Calculated properties

CoSi2 in Fm-3m, fluorite-type structure, in shear on (110) along [001], other stresses relaxed / r²SCAN (remark: the structure may change to another form before the highest stress; past the first instability in r2SCAN) / length of the most stretched Si–Si bond at 14.9% shear strain: 2.914 Å / length of the most stretched Si–Si bond at 15.8% shear strain: 2.930 Å / length of the most stretched Si–Si bond at 16.6% shear strain: 2.946 Å / length of the most stretched Si–Si bond at 17.5% shear strain: 2.960 Å / length of the most stretched Si–Si bond at 21% shear strain: 3.011 Å / length of the most stretched Si–Si bond at 24.5% shear strain: 3.065 Å
tantalum silicide TaSi2 in No. 180, C40-type, sheared along [01-10] on the (0001) plane, remaining stresses relaxed to zero / r²SCAN / length of the most stretched Si–Si bond at 0% shear strain: 2.547 Å / length of the most stretched Si–Si bond at 1.4% shear strain: 2.553 Å / length of the most stretched Si–Si bond at 3.5% shear strain: 2.564 Å / length of the most stretched Si–Si bond at 7% shear strain: 2.586 Å / length of the most stretched Si–Si bond at 10.5% shear strain: 2.617 Å / length of the most stretched Si–Si bond at 14% shear strain: 2.654 Å